Calculated properties

compound & space group & system & theory & result & observed \\
\hline
PtSeBr2 & P21/m & in the unit cell of PtTeBr2 & rVV10 & minimum optical phonon frequency ω_min at the Γ point (imaginary modes negative) 34.48 1/cm & - \\
Bi2Se2Te & R3m & - & r²SCAN+D3(BJ) & minimum optical phonon frequency ω_min at the Γ point (imaginary modes negative) 38.36 1/cm; average lattice thermal conductivity at room temperature 1.726 W m-1 K-1; phonon thermal conductivity perpendicular to the c-axis at room temperature 2.219 W m-1 K-1; lattice thermal conductivity in the c direction at room temperature 0.741 W m-1 K-1; mean phonon thermal conductivity κph at room temperature, excluding phonon-isotope scattering 1.730 W m-1 K-1 & Bi2Se2Te (R-3m): thermal conductivity = 1.45 W/(m K) (n-type), thermal conductivity = 1.45 W/(m K) (total, n-type) \\